At the PBEsol+D3(BJ) level, Sn substituting for Bi in BaCuBi (space group P63/mmc) (1 in 8) shows a calculated electronic gap between occupied and empty levels of 0.000 eV. At the LDA+U level, P substituting for Zn (4-fold site) in Zn2TiO4 (space group P4322) (1 in 8) shows a calculated electronic gap between occupied and empty levels of 0.671 eV. At the r²SCAN+SOC level, a S_{P} center in In4N2PAs (space group Pmm2) (1 out of 4) shows a calculated electronic gap between occupied and empty levels of 0.000 eV. At the PBEsol level, an As_{Cd} center in wurtz-stannite Ag2CdSiS4 (1 out of 4) shows a calculated electronic gap between occupied and empty levels of 0.128 eV. At the HSE06 level, N substituting for O (5-fold site) in Sr2ScNbO6 (space group C2/m) (1 in 24) shows a calculated electronic gap between occupied and empty levels of 2.038 eV, a net spin magnetic moment per cell of 1 μ_B and a largest local spin magnetic moment μ_spin of 0.681 μ_B. According to GFN1-xTB (tight binding), a neutral Ge interstitial in Ge3Si2 (space group Imm2) (30-atom cell) has a calculated electronic gap between occupied and empty levels of 0.000 eV. At the HSE06 level, a Ti_{Bi} center (3-fold site) in pilsenite (Bi4Te3) (space group R-3m) (1 out of 16) (remark: doubtful: the moment doesn't fit the electron count, so bands are partly filled on this k-mesh) shows a calculated electronic gap between occupied and empty levels of 0.000 eV, a net spin magnetic moment per cell of 0.500 μ_B and a largest local spin magnetic moment μ_spin of 0.665 μ_B. At the r2SCAN level, a Cu_{Mo} center in β-MoSi2 (space group P6222) (1 out of 9) shows a calculated electronic gap between occupied and empty levels of 0.000 eV. According to optB86b-vdW, a Ge_{Nb} center in B-Nb2O5 (space group C2/c) (1 out of 8) has a calculated electronic gap between occupied and empty levels of 0.351 eV. According to rev-vdW-DF2, an Ag_{Cd} center in CdInSbS (space group R3m) (1 out of 7) has a calculated electronic gap between occupied and empty levels of 0.000 eV. At the LDA level, a Vac_{Ge}⁰ center (next to 4 Ge) in SnGe2C (space group P-6m2) (supercell size: 32 atoms) shows a calculated electronic gap between occupied and empty levels of 0.000 eV. At the HISS level, Yb substituting for Si (site 1 of 2) in keatite (SiO2) (space group P43212) (1 in 12) shows a calculated electronic gap between occupied and empty levels of 0.000 eV, a net spin magnetic moment per cell of 2 μ_B and a largest local spin magnetic moment μ_spin of 0.997 μ_B. At the PBEsol level, a Na_{Sr} center in SrFe2OSe2 (space group Pmmn) (1 out of 4) (remark: not the ground state; doubtful: the moment doesn't fit the electron count, so bands are partly filled on this k-mesh) shows a calculated electronic gap between occupied and empty levels of 0.000 eV. At the optB88-vdW level, a Sb_{P} center (site 3 of 4) in In3P2As (space group Pm) (12.5% Sb doping) shows a calculated electronic gap between occupied and empty levels of 0.052 eV. According to LDA, a Sc_{Ta} center in trirutile NiTa2O6 (1 out of 8) has a calculated electronic gap between occupied and empty levels of 0.000 eV. At the HSE06 level, CaMg6VO8 (space group P4/mmm) shows a calculated electronic gap between occupied and empty levels of 2.317 eV and a largest local spin magnetic moment μ_spin of 2.619 μ_B. According to r2SCAN, a Si_{Ga} center in ordered In0.2Ga0.8Sb (space group I-4) (1 out of 12) has a calculated electronic gap between occupied and empty levels of 0.000 eV. According to LDA, an As_{Ge} center (site 2 of 3) in ordered Ge1.5Si1.5C4 (space group R3m) (16.7% As doping) has a calculated electronic gap between occupied and empty levels of 0.000 eV. At the LDA level, Cd6SSe3Te2 (space group Pm) shows a calculated electronic gap between occupied and empty levels of 0.000 eV. According to HSEsol, a S_{Au}⁰ center in K2AuAsS4 (space group P21/m) (supercell size: 32 atoms) has a calculated electronic gap between occupied and empty levels of 1.319 eV, a net spin magnetic moment per cell of 1 μ_B and a largest local spin magnetic moment μ_spin of 0.303 μ_B. At the PBEsol level, Ag substituting for Sn in alpha-PbO2-type SnO2 (space group Pbcn) (1 in 8) (remark: doubtful: the cell isn't fully relaxed) shows a calculated electronic gap between occupied and empty levels of 0.000 eV. At the TM level, a Li_{i}⁰ center in Sc2GeSe4 (space group R3m) (supercell size: 28 atoms) shows a calculated electronic gap between occupied and empty levels of 0.000 eV. According to HSE06, a Vac_{S}⁰ center (site 2 of 3) in Pb2Cd2S3Te (space group P1) (supercell size: 32 atoms) has a calculated electronic gap between occupied and empty levels of 0.554 eV. According to mBEEF, an In_{Sn} center (site 2 of 2) in SnTaO3 (space group C2) (1 out of 6) (remark: doubtful: the moment doesn't fit the electron count, so bands are partly filled on this k-mesh) has a calculated electronic gap between occupied and empty levels of 0.000 eV.